* Ca2Gd2NiMnO8 (Cm): r²SCAN+U Ni local moment 1.62 μ_B, Mn local moment 2.66 μ_B
* Zr3RuCu2 (P4/mmm): r2SCAN meta-GGA Cu local moment 0.07 μ_B
* GaCrNbO6 (P42nm): r²SCAN+U Cr local moment 1.76 μ_B
* KCuPuSeS2 (P21/m): r²SCAN+rVV10 Cu local moment -0.07 μ_B, Pu local moment 4.21 μ_B, Se local moment -0.07 μ_B
* Na3Li2PuO6 (C2/m): r²SCAN+U Pu local moment 1.26 μ_B
* VMn2Co5 (I4/mmm): r2SCAN meta-GGA V local moment -0.36 μ_B, Mn local moment 3.46 μ_B
* elpasolite Cs2NaGdBr6: r²SCAN+rVV10 Gd local moment 6.96 μ_B
* Zr2Mo (C2/m): r2SCAN meta-GGA Zr local moment 0.20 μ_B, Mo local moment -0.04 μ_B
* C10H10MnN4O10 (P21/c): r²SCAN+rVV10 Mn local moment 4.26 μ_B
* BiRhSbO6 (P-31c): r2SCAN meta-GGA Rh local moment 0.43 μ_B, O local moment 0.07 μ_B
* RbCoPuCl6 (C2): r²SCAN+U+rVV10 Co local moment -2.68 μ_B, Pu local moment 4.70 μ_B
* MnCu3 (I4/mmm): r2SCAN meta-GGA Mn local moment 3.87 μ_B
* BaCo4Ge6 (I-42m): r2SCAN meta-GGA Co local moment 0.17 μ_B
* CoMn5(PO4)6 (P1): r²SCAN+U Co local moment 3.04 μ_B
* Cs2Cu2CrS4 (P42/mcm): r2SCAN meta-GGA Cr local moment 1.91 μ_B
* Cu2RhBr6 (C2/m): r²SCAN+U+rVV10 Cu local moment 0.26 μ_B